Calculated properties

With DFT-PBEsol, we obtain for RhSb2 (space group P21/c) a ρ of 8.85 g cm⁻³ and a density of states at the Fermi level of 0.03 per eV per atom. Experimentally, RhSb2 (P21/c) has a density of 8.89 g/cm³ (X-ray).

With DFT (r2SCAN), we obtain for orthorhombic MgBe2O3 (magnesium beryllium oxide) (space group Cmc21) a magnetization M of 0.0 μB per atom.